InSe, two-dimensional crystal, +0.8% uniaxial strain along the shortest lattice vector | vdW-DF-C09 | calculated E_g (direct) 1.545 eV
ZrNaPO5 (C2/c, #15) | GAM | calculated E_g (direct) 4.161 eV
YLaO3 (P3m1, #156) | LDA | calculated E_g (direct) 4.311 eV
RbAuH2S2 (Pm) | HSE06@PBE | calculated E_g (direct) 2.261 eV
Sn2SeTe, sheet, -1% biaxial strain in its plane | evGW0@r2SCAN | calculated E_g (direct) 1.573 eV
Cu2BaO2 (I41/amd, #141), biaxially strained by -3% in the (110) plane | HSE06 | calculated E_g (direct) 2.355 eV | avg. in-plane stress (+ = tension) -3.236 GPa
α-KrF2 (I4/mmm, #139) | r2SCAN | calculated E_g (direct) 3.675 eV
C6H10Cl4N4Pt (P-1, #2), 1.5 GPa | HSE06+D3 | calculated E_g (direct) 4.018 eV
BiScO3 (Cc, #9), 5 GPa | HSE06 | calculated E_g (direct) 3.824 eV
Ga2Te3 (Imm2, #44) | PBEsol+D3 (remark: doubtful: the gap is so narrow that the bands may be crossed or inverted) | calculated E_g (direct) 0.197 eV
MgPb5Se3Te3 (P3m1, #156) | HSE06 | calculated E_g (direct) 1.090 eV
Ag2RaSiS4 (I222, #23) | LAK | calculated E_g (direct) 2.135 eV
TlIBr6 (P-1), on the lattice of KIBr6 | PBEsol | calculated E_g (direct) 1.668 eV
ZrSnPt2Se8 (P1), +2% biaxial strain in the (001) plane | r2SCANh | calculated E_g (direct) 1.549 eV
Sn2LaKO6 (P4/mmm, #123) | HSE06 | calculated E_g (direct) 3.739 eV
black orthorhombic PbCsI3, biaxially strained by +1.5% in the (001) plane | M06-SX | calculated E_g (direct) 3.511 eV
Al5P2As3 (I-4m2, #119) | PBEsol | calculated E_g (direct) 1.415 eV
Mo2WS6, two-dimensional crystal, biaxial strain ε_∥ = +3% | GW (G0W0 from r2SCAN) | calculated E_g (direct) 1.955 eV
ScBi2S4Cl (C2/m, #12) | DSH | calculated E_g (direct) 2.999 eV
PtZr2HfS8 (P2/m, #10), lattice parameters set to HfZr2PtSe8 values | HSE06+D3(BJ) | calculated E_g (direct) 2.175 eV
NbBiCa2O6 (C2/m, #12) | HSE06 | calculated E_g (direct) 3.128 eV
ZnYPTe (R-3m, #166) | r2SCAN+D3(BJ) | calculated E_g (direct) 0.256 eV
Sc2GaN3 (Cmcm, #63) | HSE06 | calculated E_g (direct) 2.480 eV
LaRbSe2 (R-3m, #166) | sX-LDA | calculated E_g (direct) 2.873 eV | direction-averaged hole mass m_h (harmonic mean) 0.564 m_0
SiSe (Imma, #74) | HSE06+D3(BJ) | calculated E_g (direct) 0.769 eV
Mo2TiS8 (P-3m1, #164) | HSE06+D3(BJ) | calculated E_g (direct) 0.599 eV
Ag3BrI2 (Imm2, #44) | HSE06 | calculated E_g (direct) 2.387 eV
C4H10NO5Re (Pca21, #29), 0.5 GPa | rVV10 | calculated E_g (direct) 3.639 eV
AlGeTe3 (P-31m, #162) | HSE06+D3(BJ) | calculated E_g (direct) 1.768 eV
Zn2Al2S2Se3 (P-3m1) | HSE06+D3(BJ) | calculated E_g (direct) 1.742 eV | direction-averaged hole mass m_h (harmonic mean) 0.501 m_0
Kr (Fm-3m, #225) | TASK | calculated E_g (direct) 11.45 eV; vs experiment: Kr (solid, Fm-3m): band gap = 11.7 eV (20 K, optical absorption)
Cd2SeTe (P3m1, #156) | HSE06 | calculated E_g (direct) 1.016 eV